When homoepitaxial growth of Pd on Pd(100) at 370 K with a flux of 0.02 ML s⁻¹ is calculated with VASP (PBE), the terrace diffusion barrier E$_{d}$ is 0.737 eV, the downward interlayer diffusion barrier is 0.901 eV, the common logarithm of the number of islands per square centimeter is 12.73, the uncovered fraction of the seed surface after depositing 1 ML is 31.0 % and the proportion of atoms entering the seed by place exchange is 0.0 %.